DFT results

Calculations on triclinic PdGaF₇ (No. 2) with r2SCAN+rVV10 yield a net spin moment of 0.00 μ_B/atom.
Calculations on D03-ordered Fe₃Co with r2SCAN yield a net spin moment of 2.43 μ_B/atom. As measured, Fe3Co (phase not stated) has a saturation moment per atom of 2.5 μB (approximate peak value of Fe-Co alloys near this composition).
With r2SCAN, we obtain for hexagonal NiCuGe (No. 194) a net spin moment of 0.00 μ_B/atom.
Calculations on triclinic Ca₇Y₈Mn₈GeNb₈O₄₈ (No. 1) with r2SCAN yield a net spin moment of 0.00 μ_B/atom.
Calculations on orthorhombic Mg₂TiO₄ (No. 62) with HSE06 yield a net spin moment of 0.00 μ_B/atom.
With r2SCAN, we obtain for tetragonal CuNiO₂ (No. 141) a net spin moment of 0.00 μ_B/atom.
With r2SCAN, we obtain for rhombohedral Ag₃ZrO₆ (No. 148) (remark: the magnetic order is undecided) a net spin moment of 0.05 μ_B/atom.
With r2SCAN, we obtain for Pt3Ga5 (I4/m) a net spin moment of 0.00 μ_B/atom.
With r2SCANh, we obtain for monoclinic Sm₂O₃ (remark: 4f moments left out) a net spin moment of 0.00 μ_B/atom.
Calculations on tetragonal Ba₁₀CuB₅N₁₂ (No. 84) with r2SCAN yield a net spin moment of 0.00 μ_B/atom.
With r2SCAN, we obtain for LaCo9Ge4 (I4/mcm) a net spin moment of 0.95 μ_B/atom.
Calculations on monoclinic Li₂Sc₃Ti₄N₉ (No. 12) with HSE06 yield a net spin moment of 0.00 μ_B/atom.
Calculations on cubic LiHfIrSn (No. 216) with r2SCAN yield a net spin moment of 0.00 μ_B/atom.
Calculations on monoclinic Sc₂Co₃Si₅ (No. 15) with r2SCAN (remark: the magnetic order is undecided) yield a net spin moment of 0.00 μ_B/atom.
With r2SCAN, we obtain for monoclinic NaBTeO₅ (No. 15) a net spin moment of 0.00 μ_B/atom.
With r2SCAN+rVV10, we obtain for monoclinic Li₂CaB₄C₄ (No. 13) a net spin moment of 0.00 μ_B/atom.
Calculations on trigonal MgZrCl₆ (No. 163) with r2SCAN yield a net spin moment of 0.00 μ_B/atom.
With r2SCAN+rVV10, we obtain for tetragonal Mg₅TeSe₄ (No. 87) a net spin moment of 0.00 μ_B/atom.
Calculations on Mn2Pt2SbSe (P-4m2) with r2SCAN yield a net spin moment of 1.51 μ_B/atom.
Calculations on cubic Pd₃Bi₂S₂ (No. 199) with r2SCAN yield a net spin moment of 0.00 μ_B/atom.
Calculations on monoclinic Nb₃Co₂Au₃ (No. 10) with r2SCAN yield a net spin moment of 0.00 μ_B/atom.
Calculations on tetragonal RbLaIr₄Ge₂Si₂ (No. 123) with r2SCAN yield a net spin moment of 0.00 μ_B/atom.
With HSE06, we obtain for triclinic In₈Ga₇Al₁₆IrO₄₈ (No. 1) a net spin moment of 0.00 μ_B/atom.
Calculations on triclinic Ni₄Al₄O₄(AsO₃)(AsO₄)₃ (No. 1) with r2SCAN+U yield a net spin moment of 0.00 μ_B/atom.